Calculated properties

Q: What does r2SCAN+rVV10 give for GaMe3 adsorbed on a free monolayer of h-BN (non-dissociative adsorption, θ = 0.74 nm⁻²)?
A: The q_ads (Bader, net) is -0.02 e and the adsorption-induced vacuum level shift is 0.13 eV.

Q: What does hybrid DFT (HSE06) give for N on O's site in amorphous Ga2O3 (at an O site originally bonded to Ga at 1.86 Å, Ga at 1.86 Å, Ga at 1.91 Å) (remark: a learned potential made the glass; not checked against measurements, and a related check on crystals missed; a single hole may be bound too weakly; one site in one model; includes a lasting rearrangement of the glass)?
A: The (+/0) CTL below the CBM is 0.54 eV and the (+/0) CTL above the VBM is 3.13 eV.

Q: What does DFT (LDA) give for the Ruddlesden-Popper form of Ba2TiO4 (film with -2% equibiaxial strain in the (001) plane, I4/mmm symmetry, Ruddlesden-Popper prototype cell axes, a ≤ b) (remark: the same calculation in r2SCAN+rVV10 missed its lab check; r2SCAN+rVV10 missed a lab check of how strain shifts anatase's soft mode)?
A: The soft-mode frequency (E ∥ a) is 176 cm⁻¹, the b-axis soft-mode frequency is 176 cm⁻¹, the c-axis soft-mode frequency is 190 cm⁻¹, the proportion of the ionic dielectric response along a arising from the soft phonon is 0.62, the soft-mode fraction of the ionic dielectric tensor component ε_ion,bb is 0.62 and the soft-mode share of the c-axis lattice permittivity is 0.53.

Q: What does LAK on r2SCAN geometries give for an O atom (bonded to 1 In, 1 Ga and 1 Zn; 3.45 Å from the defect) at an O vacancy (charge 0; the missing O was bonded to 1 In, 1 Ga and 2 Zn; nearest metals Zn at 2.1 Å, Ga at 2.2 Å, In at 2.3 Å, Zn at 2.4 Å and Zn at 3.0 Å) in low-density non-crystalline InGaZnO4 (mass density 4.75 g/cm³) (remark: such values missed their lab check; a learned potential made the glass)?
A: The ¹⁷O quadrupolar coupling constant C_Q is 2.72 MHz.

Q: What does rev-vdW-DF2 give for a single Ta adatom on bare monoclinic HfO2(-111) (unreacted with the surface) (remark: the same calculation in r2SCAN+rVV10 missed its lab check; rests on an intact structure that is metastable against reacting with the surface)?
A: The energy gain on adsorption of an isolated atom, E(slab) + E(free atom) − E(adatom/slab) is 3.53 eV.

Task: estimate the r2SCAN+rVV10//rev-vdW-DF2 result for the formation of MoBr4* and NH2* from Mo(NH2)Br4* on the Mo/N-terminated (001) facet of β-phase Mo2N (remark: the same calculation in rev-vdW-DF2 missed its lab check; may include the slab's own magnetism).
Answer: activation energy from the adsorbed reactant 1.10 eV

Task: estimate the r2SCAN-D4//PBE0-D3(BJ) result for the gas-phase reaction MoF5(OEt) → MoF5 + OEt (remark: not checked against measurements).
Answer: DH_298 (bond dissociation enthalpy) 291.1 kJ mol⁻¹

Q: What does DLPNO-CCSD(T)/CBS//B3LYP-D4 plus ωB97M-V/SMD solvation give for the aqueous cleavage of the Si-Si bond of Si(SiH3)(PH2)(OH)-SiH3 (a cluster model of silicon with phosphorus) by OH⁻ (microsolvated by 3 extra waters, 1 mol/L etchant, associative route) (remark: this method missed its lab check)?
A: The complexation free energy at 25 °C (reactant complex minus separated reactants) is -22.3 kJ mol⁻¹, the Gibbs free energy of the first transition state (Si-O bond formation) relative to the separated reactants at 25 °C is 46.3 kJ mol⁻¹, the relative Gibbs energy of intermediate 1 (adduct, 25 °C, separated reactants = 0) is 1.7 kJ mol⁻¹, the Gibbs free energy of TS2 (Si–Si bond cleavage) relative to the separated reactants at 25 °C is 26.9 kJ mol⁻¹, the free energy of intermediate 2, with the bond cleaved and a new group on the centre, relative to the isolated reactants at 25 °C is 3.1 kJ mol⁻¹ and the free energy of the H-transfer transition state TS3 relative to the isolated reactants at 25 °C is 7.7 kJ mol⁻¹.

Q: What does rev-vdW-DF2//r2SCAN+rVV10 give for the removal of one surface atom as AlF3(g) on restructured a-Al2O3 with F after substituting 2 F for each of 3.6 O atoms per nm² (1.11 nm^2 surface supercell) (remark: not checked against measurements; a rebuilt layer, which a real surface needn't reach; an upper bound; one patch of a glass that a learned potential made)?
A: The ΔE_removal at the most favorable site found, with any ligands drawn from the surface is 2.81 eV.

Q: What does HSE06 on r2SCAN geometries give for an O atom (bonded to 2 In and 1 Ga at 1.86 to 2.19 Å) in amorphous phase of In-Ga-Zn-O with 3:1:1 cation stoichiometry (pristine, quenched model 2) (remark: such values missed their lab check; a learned potential made the glass)?
A: The ¹⁷O quadrupolar coupling constant C_Q is 5.11 MHz.

Q: What does harmonic transition-state theory on rev-vdW-DF2 give for the C2H5* ⟶ CH3CH* + H* dissociation on the mixed Ru/Si-terminated (110) facet of RuSi (CsCl type) (remark: this method missed its lab check on barriers)?
A: The log₁₀ of the forward rate constant kf (s⁻¹) at 200 °C is 6.5, the log₁₀ of the forward rate constant kf (s⁻¹) at 300 °C is 7.5, the log₁₀ of the forward rate constant kf (s⁻¹) at 400 °C is 8.2 and the log10 of the site-normalized backward rate constant in s⁻¹ at unit coverages, 300 °C is 9.8.

Q: What does r2SCAN-D4//ωB97X-D3(BJ) give for the reaction B(SiCl3)Cl2(g) + e⁻ → B(SiCl3)Cl(g) + Cl⁻(g) (remark: not checked against measurements)?
A: The thermodynamic threshold (T = 0 K) is 1.39 eV.

Task: estimate the LAK on r2SCAN geometries result for an O atom (bonded to 1 In, 1 Ga and 1 Zn at 1.86 to 2.05 Å) in amorphous phase of In-Ga-Zn-O with 2:1:1 cation stoichiometry (pristine, quenched model 3) (remark: such values missed their lab check; a learned potential made the glass).
Answer: ¹⁷O quadrupolar coupling constant C_Q 5.43 MHz

Task: estimate the r2SCAN+rVV10//rev-vdW-DF2 result for fluorine adatom layer on the silicon-terminated TaSi2(10-12) surface (cell cross-section 1.53 nm^2) (remark: not checked against measurements; the surface itself rearranges).
Answer: adsorbate formation energy averaged over the layer, 9.8 nm⁻², with the chemical potential set by F2(g) -4.15 eV and adsorbate formation energy averaged over the layer, 11.8 nm⁻², with the chemical potential set by F2(g) -4.11 eV

Q: What does harmonic transition-state theory on rev-vdW-DF2 give for the reaction C6H6* + O* → cyclo[CCHCHCHCHCH]* + OH* on Rh(111) (remark: this method missed its lab check on barriers)?
A: The base-10 logarithm of the per-site forward rate constant in s⁻¹ at 200 °C and unit coverages is -3.6, the base-10 logarithm of the per-site forward rate constant in s⁻¹ at 300 °C and unit coverages is -0.6, the base-10 logarithm of the per-site forward rate constant in s⁻¹ at 400 °C and unit coverages is 1.5 and the log10 of the site-normalized backward rate constant in s⁻¹ at unit coverages, 300 °C is 6.4.

Q: What does ωB97M-V//r2SCAN+rVV10 give for N2O adsorbed on β-Si3N4(0001) with 6.0 NH2 and 6.0 NH per nm² (coverage 0.67 per nm², intact) (remark: not checked against measurements)?
A: The ΔE_ads (negative means binding) is -0.27 eV.

Q: What does r2SCAN+rVV10 give for the reaction O-MoCl4* + AlHMe2 → O-MoHCl3* + AlMe2Cl (ligand swap with a co-reactant; following O-H* + MoCl5 → O-MoCl4* + HCl; the grafted Mo is bonded to one O of the surface) on α-cristobalite SiO2(101) with 4.9 single silanols per nm² (1.63 nm² cell) (remark: not checked against measurements; a lower path may exist)?
A: The barrier height referenced to the adsorbed state is 0.09 eV, the saddle-point energy relative to the separated reactants is -1.67 eV, the activation energy of the reverse reaction starting from the adsorbed products is 0.30 eV and the overall barrier height, largest energy difference between any state and a later, higher one, counting desorption is 1.17 eV.

Task: estimate the DFT (r2SCAN) result for an O vacancy (charge +1; the missing O was bonded to 2 Ga and 1 Zn; nearest metals Zn at 1.8 Å, Ga at 1.8 Å, Ga at 2.9 Å, Ga at 3.2 Å and Ga at 3.2 Å) in amorphous In-Ga-Zn oxide (In:Ga:Zn = 1:2:1) (remark: not checked against measurements; a learned potential made the glass; this form is never the stable one in HSE06).
Answer: RMS field spread σB of the whole In, Ga and H EPR hyperfine pattern about its center of gravity 87.6 mT, residual In, Ga and H hyperfine-induced ESR width without the dominant nucleus (SD of the full spectrum about its centre) 7.6 mT and spin participation ratio (as a fraction of a cell of about 170 atoms) 0.033

Task: estimate the transition-state theory on RPBE//r2SCAN+rVV10 result for the reaction GeH4(g) → GeH3* + H* (dissociative adsorption; GeH3 goes to the Si atom and H to the Ge atom) at two bonded surface atoms (bare Si and bare Ge) on otherwise H-terminated Si(110) (periodic surface cell, 1.25 nm²) (remark: r2SCAN+rVV10 missed its lab check on barriers; a lower path may exist; one fragment hasn't reached its own site).
Answer: log10 of the reaction rate per free site in s⁻¹ from the gas at 1 Torr and 400 °C -3.2, log10 of the reaction rate per free site in s⁻¹ from the gas at 1 Torr and 600 °C -1.6, log10 of the reaction rate per free site in s⁻¹ from the gas at 1 Torr and 800 °C -0.6 and log10 of the reaction rate per free site in s⁻¹ from the gas at 1 Torr and 1000 °C 0.1

Task: estimate the ωB97M-V//ωB97X-D3(BJ) result for the gas-phase dissociation IrMeCl⁻ (rearranged) → IrCl⁻ + CH3 (remark: not checked against measurements; unsure, as CCSD(T) disagrees; includes a large, rough spin-orbit shift; a ground state's spin is unsure).
Answer: dissociation energy at 0 K 3.08 eV

Task: estimate the LC-ωPBE-D3(BJ)/SMD//B3LYP-D4 result for the solution-phase Si-Si bond oxidation of SiH(SiH3)2-SiH3 (Si cluster model, oxidizer: H2O2, solvent: water) (3 extra explicit H2O, [etchant] = 1 M, multistep oxidation pathway) (remark: this method missed its lab check).
Answer: complexation free energy at 25 °C (reactant complex minus separated reactants) 29.6 kJ mol⁻¹, G_rel (intermediate, scissile bond intact, 25 °C, zero at separated reactants) 104.6 kJ mol⁻¹, free energy of the second transition state (Si–O bond forming, Si–Si and O–O bonds breaking, hydrogen transfer) with respect to the isolated reactants at 25 °C 152.5 kJ mol⁻¹ and Gibbs free energy of the product complex relative to the separated reactants at 25 °C -439.9 kJ mol⁻¹

Q: What does transition-state theory with Eckart tunneling on r2SCAN-D4//ωB97X-D3(BJ) give for the gas-phase oxidative addition Rh(C2H4)Cp + H2 → RhH2(C2H4)Cp (remark: the same calculation in ωB97M-V missed its lab check on rates; in ωB97M-V at 300 °C it's limited by collisions, so only an upper bound; overstated, as the saddle lies below the reactants; may be far slower at low pressure)?
A: The log10(k∞/cm³ molecule⁻¹ s⁻¹) at 100 °C is -8.8, the log10(k∞/cm³ molecule⁻¹ s⁻¹) at 200 °C is -8.8, the log10(k∞/cm³ molecule⁻¹ s⁻¹) at 300 °C is -8.7 and the log10(k∞/cm³ molecule⁻¹ s⁻¹) at 400 °C is -8.7.

Q: What does HISS give for oxygen vacancy near the a-HfO2/a-InGaZn4O7 interface (distance to interface 2 = 0.9 Å, in a-InGaZn4O7, neighbors 1 × Hf, 1 × In, 2 × Zn, EF − E_VBM(a-InGaZn4O7) = 0, μ from the O2 molecule) (remark: one site in one model; not checked against measurements)?
A: The E_f (q = +1) is 1.71 eV and the E_f (q = 0) is 3.91 eV.

Task: estimate the B2GP-PLYP-D3(BJ)//ωB97X-D3(BJ) result for the gas-phase dissociation c-C5HF7 → C5HF6 (SMILES F[C]1C(F)=CC(F)(F)C1(F)F) + F (parent molecule: 1,3,3,4,4,5,5-heptafluorocyclopentene) (remark: not checked against measurements).
Answer: bond dissociation energy (BDE) at 0 K 4.42 eV

Q: What does harmonic transition-state theory on RPBE//rev-vdW-DF2 give for the reaction C2* → 2 C* on Si-terminated MnP-type RhSi(011) (axes b < a < c) (remark: the surface itself rearranges)?
A: The log₁₀ of the forward rate constant kf (s⁻¹) at 200 °C is -15.2, the log₁₀ of the forward rate constant kf (s⁻¹) at 300 °C is -10.3, the log₁₀ of the forward rate constant kf (s⁻¹) at 400 °C is -6.8 and the log10 of the site-normalized backward rate constant in s⁻¹ at unit coverages, 300 °C is 0.8.

Task: estimate the RPBE result for Ag(111) under 1.5% of biaxial compression.
Answer: work function φ 4.3 eV

Q: What does HSE06 on r2SCAN geometries give for a Zn atom (neighbours O at 1.91, 1.95 and 1.95 Å; nearest metal Zn at 2.77 Å; 3.96 Å from the defect) at an O vacancy holding one H (charge 0; as H on metal; the missing O was bonded to 4 Zn; nearest metals Zn at 1.8 Å, Zn at 1.8 Å, Zn at 2.2 Å, Zn at 2.7 Å and Zn at 3.3 Å) in Ga-Zn-O in the amorphous phase (Ga:Zn at. ratio 1:5) (remark: a learned potential made the glass; it may ionize in a larger cell; this form is never the stable one in HSE06)?
A: The s contribution to the local spin moment in the PAW sphere is 0.045 electrons, the p component of the local spin magnetization in the PAW sphere is 0.052 electrons and the net spin of d character in the atom's projector augmented-wave sphere is 0.011 electrons.

Task: estimate the ωB97X-D3(BJ) result for the gas-phase ligand-exchange TS for SiH(CH3)3 + SiH2Cl2 → SiHCl(CH3)2 + SiH2ClCH3 (singlet reaction channel).
Answer: distance between the Si and C atoms of the bond being broken 2.18 Å, Mayer bond order of the breaking Si–C bond 0.50, distance between the Si and Cl atoms of the bond being broken 2.42 Å, Mayer bond order of the breaking Si–Cl bond 0.56, r(Si–Cl) for the bond being formed 2.61 Å and Mayer bond order of the forming Si-Cl bond 0.40

Q: What does HSE06 on r2SCAN geometries give for an O atom (bonded to 3 In and 1 Zn; 3.38 Å from the defect) at an O vacancy holding two H (charge +2; as one H on metal and a hydroxyl; the missing O was bonded to 1 In, 1 Ga and 2 Zn; nearest metals Ga at 1.8 Å, Zn at 2.1 Å, In at 2.5 Å, Zn at 2.9 Å and Zn at 3.5 Å) in amorphous In-Ga-Zn oxide (In:Ga:Zn = 4:2:3) (remark: such values missed their lab check; a learned potential made the glass)?
A: The ¹⁷O quadrupolar coupling constant C_Q is 2.65 MHz.

Task: estimate the PBEsol ΔSCF on r2SCAN+rVV10 geometries result for a surface Ti atom (bonded to 5 N, and to C of the adsorbate; level with the adsorbate-free surface's top heavy atom) beside intact adsorbed CO on bare (100) face of TiN (coverage = 0.86/nm2) (remark: its lab check passed, but had no case like this).
Answer: ΔBE(Ti 2p3/2) vs. the substrate peak -0.15 eV

Q: What does rev-vdW-DF2 on r2SCAN+rVV10 geometries give for the reaction Si-N + H2S → Si-SH + H-N of one molecule with one Si-N bond in hydrogenated amorphous silicon carbonitride (SiCN:H) with 39% H (modelled as Si36N22C28H54) (at one 1.71 Å bond picked for a low transition state, with the attacked Si bonded to 4 N, and the leaving N to 1 H and 2 Si at angles of 112° and 127° to the bond) (remark: not checked against measurements; the glass is a bond-switching model)?
A: The reactant complex energy with respect to the isolated molecule and the empty glass is -0.38 eV.

Q: What does transition-state theory on r2SCAN+rVV10 give for the etch step (*Si)(*SiH)SiF2 + HF(g) → (*SiH)SiF3 + *SiH (HF breaking the Si-Si back bond; once the site has reacted with 1 HF) on H/Si(110) at a coverage of one H on every top-layer Si atom (supercell cross-section 1.25 nm²) (remark: this method missed its lab check on barriers; a higher saddle may lie on the way)?
A: The log10 of the reaction rate per free site in s⁻¹ from the gas phase at 1 Torr and 25 °C is -12.3, the log10 of the reaction rate per free site in s⁻¹ from the gas phase at 1 Torr and 250 °C is -5.9, the log10 of the reaction rate per free site in s⁻¹ from the gas phase at 1 Torr and 600 °C is -2.4, the log10 of the rate constant in s⁻¹ for passage from the adsorbed state through the TS at 25 °C is -7.6, the log10 of the rate constant in s⁻¹ for passage from the adsorbed state through the TS at 250 °C is 0.6 and the log10 of the rate constant in s⁻¹ for passage from the adsorbed state through the TS at 600 °C is 5.0.